Simulation summary

ErPdSb [F-43m]; GGA-PBE (remark: 4f moments left out); total magnetic moment per atom 0.00 μ_B/atom
CsAcSiS4 [P212121]; HSEsol; theoretical smallest valence-to-conduction band separation at the same k-point 4.01 eV; mass per unit volume 4.25 g cm⁻³; signed distance to the hull of all other phases (positive above) -55 meV atom⁻¹
Ti2Cl [R-3m]; r2SCAN+rVV10; theoretical VBM–CBM gap 0.00 eV
NaCl-type YSb; GGA-PBE; total magnetic moment per atom 0.00 μ_B/atom